Calculated properties

Task: estimate the HSE06 result for Ba2AlNbO6 (Fm-3m).
Answer: magnetic moment 0.0 μB per atom